crystal  space group  system  method  remark  work function [eV]
ZrTa2C  Cmmm  (100) surface, 7.2 Å film  HSE06  -  4.50
PdNiTe  #62  (010)-oriented surface, 9.4 Å film  TM  -  4.65
Mg<sub>4</sub>IrRhGe<sub>2</sub>  #187  (11-20)-oriented surface, 6.4 Å film  r²SCAN  -  4.10
Pd<sub>8</sub>CuIn<sub>2</sub>  -  slab cut parallel to the (100) plane, about 13 Å thick (on the ordered crystal's own axes), with Ag for the outermost In  HSE06  doubtful  4.53